Pca2_1 Hf0.5Zr0.5O2 (001) slab in vacuum (6 cation layers), c is the polar axis, cation planes alternate between Hf and Zr, top and bottom surfaces each have 1 O replaced by 1 × 2 F per cell (26 Å²), face names follow the as-cut polarization | one-shot HSE06 on r2SCAN+rVV10 orbitals and geometries (remark: not checked against measurements; the film left that phase as it relaxed, and what it became depends on the search) | slab excess energy over the bulk crystal and isolated HF and H2O at 0 K, divided by the combined area of both faces -0.258 J/m2 | E − E_ref (ref.: bulk monoclinic P21/c with isolated HF and H2O at 0 K) -4.3 meV per cation